formula; symmetry; system; method; remark; result
BeZn3Te4; I-42m; -; PBEsol; -; formation energy -0.38 eV per atom
NbAu2 intermetallic; P6/mmm, No. 191; Na incorporated on the Nb sublattice (Na_Nb), 1 out of 9; HSE06; doubtful; substitution energy 0.70 eV
Hf3TiAs4; P3m1; (11-20) surface, 9.3 Å film; r2SCAN; -; work function 4.03 eV
Ti2ZnSn intermetallic; I4/mmm, No. 139; Zr incorporated on the Ti sublattice (Zr_Ti), 1 out of 18; HSE06; -; density of states within about 0.4 eV of the Fermi level 0.501 states/eV per atom
Ag1 Ga1 P2 S6; C2, No. 5; -; r2SCAN; -; "onset of strong absorption (10 per μm) 3.138 eV; reflectance at 589 nm 23.94 %; refractive index at 589 nm 2.901; extinction coefficient at 589 nm 0.196; refractive index at 193 nm 2.487; extinction coefficient at 193 nm 1.606"
W2MoVSe8 (tungsten molybdenum vanadium selenide); Pmm2, No. 25; Nb incorporated on the W sublattice (Nb_W) (site 2 of 2), 1 out of 4; rVV10; -; density of states within about 0.4 eV of the Fermi level 0.535 states/eV per atom
Ag3 Se2 Ta1 Te2; Cmm2, No. 35; neutral Ta-site vacancy (V_Ta), 32 atoms/cell; MS2; doubtful: the moment doesn't fit the electron count, so bands are partly filled on this k-mesh; "net spin moment of the cell 1.524 μB; largest spin moment on one atom 0.282 μB"
ScRhZn4 intermetallic; F-43m, No. 216; neutral Zn antisite on the Rh site (Zn_Rh), 24 atoms/cell; r2SCAN; -; "mean outward shift of the defect site's first shell of neighbours 0.016 Å; largest shift of a host atom 0.019 Å"